Simulation summary

(2×2)-O/Ru(0001) (0.25 ML, hcp hollow), I atom (bonded to 3 Ru of the surface) of reacted SiH2I2 (split into HISi (on O and Ru), H (on Ru) and I (on Ru)), coverage 0.99 × 10¹⁴ cm⁻²; PBEsol ΔSCF on r2SCAN+rVV10 geometries (remark: its lab check passed, but had no case like this; other products may be lower); Fermi-referenced I 3d5/2 XPS binding energy calibrated to a single measured peak 619.78 eV
bare Cu(111) slab, I atom (bonded to 3 Cu of the surface; one of 2 alike) of reacted I2 (split into 2 × I (on Cu)), coverage 1.14 × 10¹⁴ cm⁻²; RPBE ΔSCF on r2SCAN+rVV10 geometries (remark: its lab check passed, but had no case like this; other products may be lower); Fermi-referenced I 3d5/2 XPS binding energy calibrated to a single measured peak 619.47 eV
clean Si(100)-p(2×2) surface with asymmetric dimers, I atom (bonded to Si, and to Si of the surface) of intact adsorbed SiI4, coverage 0.85 × 10¹⁴ cm⁻²; r2SCAN ΔSCF on r2SCAN+rVV10 geometries (remark: its lab check passed, but had no case like this; at best metastable, as a reacted form is lower); I 3d5/2 BE (vs. E_vac of the adsorbate-free surface, one-point calibration to experiment) 625.69 eV